{"compound": "MgZnSn2O6", "space_group": "R3", "system": "neutral Sn-on-Mg antisite, 40-atom cell", "method": "PBEsol", "mean outward shift of the defect site's first shell of neighbours [Å]": 0.104, "largest shift of a host atom [Å]": 0.213}
{"compound": "Cd1 S2 Se1 Zn2", "space_group": "Imm2", "system": "(100) slab, thickness t = 6.0 Å", "method": "PBE", "ionization potential [eV]": 5.80}
{"compound": "zinc-blende SnC", "method": "PBE0", "calculated widest gap near the Fermi level [eV]": 2.491, "calculated gap between filled and empty levels [eV]": 2.491}
{"compound": "C1 Mo1", "space_group": "F-43m", "system": "(110) slab, thickness t = 6.6 Å", "method": "PBE", "calculated band gap [eV]": 0.00, "lab value": "bulk C1 Mo1 (phase not stated): band gap = 0 eV (a metal, no gap)"}
{"compound": "S3 Sb2", "space_group": "R-3m", "system": "ultrathin sheet, 1 layer thick", "method": "HSE06@PBE", "calculated smallest direct gap [eV]": 1.402, "lab value": "bulk S3 Sb2 (Pnma): smallest direct gap = 1.72 eV (single crystal, optical absorption)"}
{"compound": "Hf2 S1", "space_group": "P63/mmc", "system": "(10-10) slab, thickness t = 8.8 Å", "method": "PBE", "work function [eV]": 3.91}
{"compound": "WGeSi", "space_group": "I4mm", "system": "(110) surface, 11.5 Å film", "method": "PET-OMat-S (machine-learned potential)", "surface energy [J/m2]": 1.69}
{"compound": "GaAl5", "space_group": "C2/m", "system": "(100) surface, 18.1 Å film", "method": "PBEsol", "work function [eV]": 4.27}
{"compound": "Ca1 S1 Se1", "space_group": "Cc", "system": "neutral sulfur monovacancy, 24-atom supercell", "method": "LDA", "calculated widest gap near the Fermi level [eV]": 0.741, "calculated gap between filled and empty levels [eV]": 0.741}
{"compound": "Nb1 O5 Ta1", "space_group": "Pmn21", "system": "arsenic atom occupying an oxygen lattice site (next to 2 Nb and 1 Ta), 1-in-20 replacement", "method": "PBE", "lattice constant a [Å]": 3.880, "lattice constant b [Å]": 3.880, "lattice constant c [Å]": 14.42, "mean distance from the doped site to its 3 nearest neighbours [Å]": 2.442, "change in volume per atom [%]": 8.651}
{"compound": "defect chalcopyrite CdAl2S4", "space_group": "I-4", "system": "neutral Al vacancy (site 2 of 2), 35-atom cell, from the pure elements", "method": "PBE", "remark": "doubtful: it includes the strain energy of another functional's geometry", "formation energy [eV]": 6.26}
{"compound": "ordered In0.5Ga0.5Te", "space_group": "R-3m", "method": "MS2", "density of states within about 0.2 eV of the Fermi level [states/eV per atom]": 0.398, "mean Fermi velocity [10⁵ m/s]": 9.703}
{"compound": "Hf2 S7 Se3 Sn3", "space_group": "P3m1", "system": "phosphorus atom occupying a sulfur lattice site (site 3 of 7), 14.3% P doping", "method": "PBE+D3(BJ)", "lattice constant a [Å]": 3.676, "lattice constant c [Å]": 29.07, "mean distance from the doped site to its 3 nearest neighbours [Å]": 2.612, "change in volume per atom [%]": -1.495}
{"compound": "MoRe", "space_group": "R-3m", "system": "(10-10) surface, 6.4 Å film", "method": "LDA", "remark": "doubtful: it includes the strain energy of another functional's geometry", "surface energy [J/m2]": 3.39}
{"compound": "Ag1 Br3 Li2", "space_group": "C2/m", "system": "(010) slab, thickness t = 6.0 Å", "method": "PBE0@PBE", "ionization potential [eV]": 7.44}
{"compound": "C49 HfSi2", "system": "(001) slab, thickness t = 7.3 Å", "method": "PBEsol", "work function [eV]": 4.34, "lab value": "HfSi2 (Cmcm): work function = 4.51 eV (298 K)"}
{"compound": "ZnNi2O4 spinel", "method": "LDA", "density of states within about 0.4 eV of the Fermi level [states/eV per atom]": 0.591, "spin polarisation near the Fermi level [%]": 67.03, "largest spin moment on one atom [μB]": 0.709}
{"compound": "ordered MgGe0.5Si0.5N2", "space_group": "P21", "method": "LDA", "electron effective mass [m_e]": 0.32}
{"compound": "Mo2 Se2 Te6 W1 Zr1", "space_group": "Pm", "method": "r2SCAN+rVV10", "remark": "doubtful: it includes the strain energy of another functional's geometry", "energy of mixing from WMoSeTe3 and ZrMoSeTe3 in the Pm structure [meV/atom]": 33.93}
{"compound": "ordered In1.5Al0.5BSb3", "space_group": "P2", "system": "tin atom occupying an antimony lattice site (next to 1 B), 1-in-12 replacement", "method": "SevenNet-0 (machine-learned potential)", "substitution energy [eV]": 0.30}
{"compound": "Al2 Co1 Ni1", "space_group": "P4/mmm", "system": "(110) slab, thickness t = 8.0 Å", "method": "PBE", "density of states within about 0.2 eV of the Fermi level [states/eV per atom]": 0.624}
{"compound": "O1 S1 Th1", "space_group": "P4/nmm", "system": "neutral copper in an interstitial position, 24-atom supercell", "method": "r2SCAN", "largest shift of a host atom [Å]": 0.054}
{"compound": "Al3 La3 N2 O6", "space_group": "Cm", "system": "neutral lanthanum monovacancy (next to 1 N and 3 O), 28-atom simulation cell, with respect to the elemental phases", "method": "PBEsol", "formation energy [eV]": 10.18}
{"compound": "O4 Ru1 W1", "space_group": "Cmmm", "system": "(100) slab, thickness t = 13.6 Å", "method": "PBE", "surface energy [J/m2]": 1.21}